Crystal; Case; Theory; Remark; Result
amorphous InGaZnO4 (cooled at 3 K/ps); "O vacancy (charge +1; the missing O was bonded to 2 In, 1 Ga and 1 Zn; nearest metals Ga at 1.6 Å, Zn at 2.0 Å, In at 2.1 Å, In at 2.5 Å and Zn at 3.3 Å)"; HSE06 hybrid DFT; "not checked against measurements; a learned potential made the glass"; energy above the average of the two neighbouring charge states (positive values indicate a form that is never stable) 0.46 eV
bare monoclinic HfO2(-111); "F atom (bonded to S; one of 5 alike) of intact adsorbed SF6, coverage 0.76 per nm²"; r2SCAN on r2SCAN+rVV10 geometries; less sure, as electrons probably drifted into a level that the hole pulls down; "Bader charge on core-ionised F, counting the hole's positive charge 0.05 e; gain in QTAIM electron population of the adsorbate due to the core hole (exaggerates the charge transfer) 0.26"
subsurface oxygen occupying an interstitial position in Si-terminated C54-type TiSi2(111); axes a < b < c, the most weakly bound atom of an adsorbed layer of 4.4 O atoms/nm² (3 per cell), with the others left on the surface, most stable site 2.15 to 4.3 Å deep; rev-vdW-DF2; the clean surface is partly reconstructed; "signed vertical distance of O above the clean slab's top atoms -3.36 Å; nearest O–Si separation 1.78 Å; nearest O–Ti separation 2.02 Å; d(O–O) to the nearest other atom of the adlayer 5.00 Å; net Bader charge of O -1.60 e"
PF3_ads on platinum (111); -; detailed balance with unit sticking on r2SCAN+rVV10//rev-vdW-DF2; the same calculation in rev-vdW-DF2 missed its lab check on binding energies; "common logarithm of the desorption rate coefficient k_des in s⁻¹ at 200 °C -6.6; common logarithm of the desorption rate coefficient k_des in s⁻¹ at 300 °C -2.6; common logarithm of the desorption rate coefficient k_des in s⁻¹ at 400 °C 0.2"
surface-bound SiCl2 on silicon-terminated tetragonal WSi2(112); -; RPBE//rev-vdW-DF2; the same calculation in rev-vdW-DF2 missed its lab check on binding energies; "harmonic-oscillator adsorption free energy at 10 Pa, 200 °C -0.14 eV; harmonic-oscillator adsorption free energy at 10 Pa, 300 °C 0.12 eV; harmonic-oscillator adsorption free energy at 10 Pa, 400 °C 0.38 eV"
[Cu(C2H4NO2)2(H2O)]⁰(aq); "square pyramidal, doublet, ligand bound by 2 amine N and 2 carboxyl O; ligand, in any protonation state: glycinate"; B3LYP-D4/C-PCM with 12 explicit outer waters; -; "average Cu–O(carboxyl) bond length 2.003 Å; mean copper–amine nitrogen bond length 2.014 Å; average Cu–Ow bond distance 2.464 Å; H-bond count with outer waters (solute as donor) 4; no. of H-bonds accepted from outer H₂O 7"
the gas-phase ion-pair formation e⁻ + HfF3(NH2) → HfF3⁺ + NH2⁻ + e⁻; -; r2SCAN-D4//ωB97X-D3(BJ); not checked against measurements; Eth (thermochemical, 0 K) 11.97 eV
SiO2(101) (α-cristobalite, single SiOH: 4.9 nm⁻²); "surface O atom (bonded to Si, and to Hf of the adsorbate; level with the adsorbate-free surface's top heavy atom; one of 2 alike) beside the adsorbed product of the step O-H* + O-Hf(NEtMe)3* → (O)2Hf(NEtMe)2* + HNEtMe (earlier: Hf(NEtMe)4 binds at O-H and loses NEtMe as HNEtMe), coverage 0.61 per nm²"; PBEsol ΔSCF on r2SCAN+rVV10 geometries; "its lab check passed, but had no case like this; the product may have lower forms"; "EB(O 1s) (adsorbate-free surface E_vac = 0, calibrated to one experimental line) 537.00 eV; O 1s core-level shift with respect to the substrate line -0.94 eV"
non-crystalline In–Ga–Zn oxide with [In]:[Ga]:[Zn] = 10:1:1; "In atom (bonded to 6 O; 3.07 Å from the defect) at interstitial H (charge -1; as a hydroxyl; nearest metals Ga at 2.4 Å, In at 2.8 Å, In at 3.0 Å, In at 3.1 Å and In at 3.1 Å)"; HSE06 on r2SCAN geometries; "such values missed their lab check, which had only other elements; a learned potential made the glass; metals trap two of the electrons, and in HSE06 such forms are almost never as stable as charge +1; includes a lasting rearrangement of the glass"; C_Q (e²qQ/h) of ¹¹⁵In 133 MHz
non-crystalline In–Ga–Zn oxide with [In]:[Ga]:[Zn] = 2:1:1; "Ga atom (neighbours O at 1.81, 1.86 and 1.97 Å; H at 1.56 Å; nearest metal Zn at 2.87 Å; 1.56 Å from the defect) at an O vacancy holding two H (charge 0; as two H on metals; the missing O was bonded to 2 Ga and 1 Zn; nearest metals Ga at 1.9 Å, Zn at 1.9 Å, Ga at 2.2 Å, Ga at 2.8 Å and In at 3.6 Å)"; HSE06 ΔSCF on r2SCAN geometries; "not checked against measurements; a learned potential made the glass; includes a lasting rearrangement of the glass"; gallium 2p core-level binding energy minus its mean value in the film without defects 0.30 eV
W(110) (clean surface); "reaction SiH3(NiPr2) → SiH2(NiPr2)* + H* (SiH3(NiPr2) = (diisopropylamino)silane) at a full inhibitor layer of (dimethylamino)trimethylsilane (bound by SiMe3(NMe2) → SiC5H14N* + ½ H2; 2.0 per nm²), less one molecule per cell,, 1.48 nm² cell, gas at 10 Pa"; transition-state theory on optB88-vdW//r2SCAN+rVV10; "not checked against measurements; with estimated vibrations"; "Arrhenius activation energy of the reaction from the adsorbed state at 250 °C 0.05 eV; decadic logarithm of the rate coefficient in s⁻¹ for reaction out of the adsorbed state at 250 °C 12.6; log10 of the backward rate constant (s⁻¹) at 250 °C 9.2; log10 of the reaction probability at 250 °C 0.0"
a vacancy of S in free-standing monolayer 1T-SnS2; -; r2SCAN+rVV10+SOC; such values missed their lab check; "E(2+/+) - E_VBM 0.61 eV; E_CBM - E(2+/+) 1.34 eV; (+2/+1) charge transition level relative to the vacuum level -6.50 eV; E(+/0) - E_VBM 1.01 eV; E_CBM - E(+/0) 0.94 eV; (+1/0) charge transition level relative to the vacuum level -6.10 eV"
gaseous CdCl; name: cadmium monochloride; ωB97M-V//ωB97X-D3(BJ); -; "cation relaxation energy (E_relaxed − E_neutral geometry) -0.09 eV; ΔE_relax (anion, neutral geometry → anion geometry) -0.24 eV"
the aqueous equilibrium [SbCl2(OH)2]⁻ + Cl⁻ + H⁺ ⇌ [SbCl3(OH)]⁻ + H2O; -; ωB97M-V/SMD//B3LYP-D4 with 12 explicit outer waters plus a DLPNO-CCSD(T) correction found without them; not checked against measurements, and ωB97M-V/SMD's mean absolute error on binding constants is 1.8 log units; decadic logarithm of Keq at 25 °C 2.5
bare CoSi2(111), ending in a Si-Co-Si trilayer; "surface Si atom (bonded to 3 Co and 3 Si, and to S of the adsorbate; level with the adsorbate-free surface's top heavy atom) beside reacted H2S (split into SH (on Co and Si) and H (on Co)), coverage 0.91 per nm²"; r2SCAN ΔSCF on r2SCAN+rVV10 geometries; "its lab check passed, but had no case like this; other products may be lower"; "Si 2p3/2 XPS peak position on a Fermi-referenced binding-energy scale calibrated with one measured line 99.39 eV; Si 2p3/2 core-level shift with respect to the substrate line 0.00 eV; Si 2p3/2 XPS shift due to initial-state effects, measured from the substrate's own peak 0.06 eV; Si 2p3/2 core-level shift from the substrate line (final-state part only) -0.06 eV"
gas-phase reaction [Ga(NMe2)]2 → 2 Ga(NMe2); -; a collision-limit estimate on r2SCAN-D4//PBE0-D3(BJ); not checked against measurements; "upper limit of log10 k∞ (k∞ in s⁻¹) at 200 °C 8.8; upper limit of log10 k∞ (k∞ in s⁻¹) at 300 °C 10.5; upper limit of log10 k∞ (k∞ in s⁻¹) at 400 °C 11.6"